First-principles data

Si (Fd-3m), magnesium on the silicon site at the undissociated 60° dislocation, Burgers vector 1/2⟨110⟩, line along ⟨110⟩, glide plane (111), core structure: glide set, with a 5/7 ring and its core atoms paired along the line, one defect per 15.4 Å of line
functional: r²SCAN
remark: this method missed its lab check
binding energy to the dislocation (positive if they attract, Fermi level 0.21 eV above the valence band): 1.85 eV
binding energy to the dislocation (positive if they attract, Fermi level 0.34 eV above the valence band): 1.79 eV

indium phosphide InP (F-43m), lithium interstitial at the P-core 90-degree Shockley partial, Burgers vector 1/6⟨112⟩, line along ⟨110⟩, glide plane (111), core structure: glide set, with the double-period reconstruction, one defect per 16.7 Å of line
functional: dielectric-dependent r2SCAN hybrid on r2SCAN geometries
remark: the same calculation in r2SCAN missed its lab check in Si; only the best place tried, as it's hardly bound or is repelled; includes the potential of a charged line, which depends on the cell
binding energy to the dislocation (positive if they attract, charge +1): -0.10 eV

Ta (Im-3m), substitutional Pd on the Ta site at the 1/2⟨111⟩ 71° mixed dislocation, b = 1/2⟨111⟩, ξ ∥ ⟨111⟩, (110) glide plane, defect repeated periodically every 8.5 Å along the line
functional: r2SCAN on PBEsol geometries
remark: this method missed its lab check
binding energy to the dislocation (positive if they attract): 0.40 eV

gallium antimonide GaSb (F-43m), Fe substituting for Ga at the Ga core of a 30° Shockley partial, Burgers vector 1/6⟨112⟩, line along ⟨110⟩, glide plane (111), core structure: glide set, with its core atoms paired along the line, one defect per 17.3 Å of line
functional: r²SCAN
remark: this method missed its lab check in Si
binding energy to the dislocation (positive if they attract, charge 0): 0.15 eV